DFT results

(2 -1 -3)//(-3 1 -16) asymmetric boundary (82°) in Os2Al3-structured Ru2Al3 / RPBE (remark: not checked against measurements) / grain boundary energy 1.46 J m⁻²
Σ33 (714)[11-2] symmetric tilt grain boundary in CsCl-type RuAl / DFT-r2SCAN (remark: not checked against measurements) / grain boundary energy 1.769 J m⁻² / interfacial excess volume per unit area 0.32 Å
the Σ11 (77-1)/(-5-57)[1-10] asymmetric tilt grain boundary in rock-salt TiN / DFT-PBEsol (remark: not checked against measurements) / grain boundary energy 2.530 J m⁻²
Σ43 (335)[1-10] symmetric tilt grain boundary in fcc Cu / RPBE (remark: the same calculation in r2SCAN missed its lab check; may depend on the cell's size) / grain boundary energy 0.560 J m⁻²
Σ55 (9-52)[11-2] symmetric tilt grain boundary in bcc W / DFT-PBEsol (remark: the same calculation in r2SCAN missed its lab check) / grain boundary energy 2.788 J m⁻²
Σ41 (910)[001] symmetric tilt grain boundary in bcc Mo / RPBE (remark: the same calculation in r2SCAN missed its lab check; may depend on the cell's size) / grain boundary energy 1.406 J m⁻²
asymmetric Σ3 (22-1)/(001) [1-10] tilt boundary in diamond-cubic silicon / DFT-HSE06 (remark: not checked against measurements) / grain boundary energy 0.637 J m⁻²
the (221)[1-10] symmetric tilt grain boundary in rutile SnO2 / DFT-r2SCAN (remark: not checked against measurements) / grain boundary energy 1.679 J m⁻² / grain boundary excess volume per unit area 0.07 Å
the Σ5 (001) twist grain boundary in C11b WSi2 / DFT-PBEsol (remark: not checked against measurements; a lower structure may exist) / grain boundary energy 2.414 J m⁻²
Σ9 (114)[1-10] symmetric tilt grain boundary in rock-salt TaC / DFT-PBEsol (remark: not checked against measurements) / grain boundary energy 2.144 J m⁻²
Σ5 (430)/(100)[001] asymmetric tilt boundary in an fcc Au bicrystal / DFT-PBEsol (remark: the same calculation in r2SCAN missed its lab check) / grain boundary energy 0.533 J m⁻²
the asymmetric 45.0° grain boundary (4 -4 1)/(-1 -14 10) (Σ99) in fcc Ir / DFT-r2SCAN (remark: not checked against measurements) / grain boundary energy 1.94 J m⁻²